Simulation summary

zinc blende beryllium sulfide [F4̄3m, cubic] (uniaxial ε_[001] = -3%, ε⊥ = 0) was studied in DFT-PBE, where its static dielectric constant κ equals 7.
Within DFT-PBEsol, AlInO₃ [R3̄c, rhombohedral] is found to have an effective mass of electrons of 0.28 m₀.
Within PET-MAD-S 1.6 (machine-learned potential), PdZnAl6 [Pmmm] is found to have a softest optical mode frequency at q = 0 (negative if unstable) of 96.19 cm-1.
Within DFT-PBEsol, HgS₂Zn [P3m1, trigonal] (-1.2% isotropic strain within the (0001) plane) is found to have a total energy per atom referenced to zero strain of 2.295 meV atom⁻¹ and a mean biaxial stress (tension positive) of -1.291 GPa.